Sr2Ca3Zn2 (space group P-1), neutral Sr-on-Ca antisite (3-fold site), 35-atom cell, from the pure elements by MS-PBEl (remark: doubtful: it includes the strain energy of another functional's geometry) -> defect formation energy 0.2 eV
Hf2N3Sc2 (space group P-1, No. 2), neutral C interstitial defect (C_i), 28-atom supercell, referenced to the pure elements by SevenNet-l3i5 (machine-learned potential) -> defect formation energy -1.7 eV
BaCuSn (space group P-6m2), neutral Sn interstitial, 24-atom cell, from the pure elements by r2SCAN+SOC (remark: doubtful: it includes the strain energy of another functional's geometry) -> defect formation energy 0.1 eV
AlCa6Zn (space group C2/m, No. 12), neutral Zn self-interstitial (Zn_i), 32-atom supercell, referenced to the pure elements by LDA (remark: doubtful: it includes the strain energy of another functional's geometry) -> defect formation energy -0.1 eV
ScZn2SbO6 (space group R3), neutral O interstitial, 40-atom cell, from the pure elements by PBEsol -> defect formation energy 1.7 eV
Sc3In3Al2N8 (space group P3m1), neutral Al interstitial, 32-atom cell, from the pure elements by r²SCAN -> defect formation energy 4.4 eV
As2HfMnO8 (space group I-4m2, No. 119), neutral missing O atom (v_O) (2-fold site), 36-atom supercell, referenced to the pure elements by r²SCAN (remark: not the ground state) -> defect formation energy 2.6 eV
CN2Nb3 (space group P-6m2, No. 187), neutral missing C atom (v_C), 48-atom supercell, referenced to the pure elements by PET-OMAD-S (machine-learned potential) -> defect formation energy 1.7 eV
F6Na2Sn (space group P-31m, No. 162), neutral missing F atom (v_F), 27-atom supercell, referenced to the pure elements by HSE06 (remark: doubtful: it includes the strain energy of another functional's geometry) -> defect formation energy 5.0 eV
Ge5Si8Sn (space group R3m, No. 160), neutral Ge-on-Si antisite defect (Ge_Si) (site 1 of 8), 42-atom supercell, referenced to the pure elements by PBEsol -> defect formation energy 0.0 eV
NaSe8Ti5 (space group C2/m, No. 12), neutral Na self-interstitial (Na_i), 28-atom supercell, referenced to the pure elements by PBEsol -> defect formation energy 0.0 eV
Sn3Te4 (space group R-3m, No. 166), neutral Te-on-Sn antisite defect (Te_Sn) (site 2 of 2), Sn-rich limit, 28-atom supercell by r2SCAN+rVV10 (remark: doubtful) -> defect formation energy 1.3 eV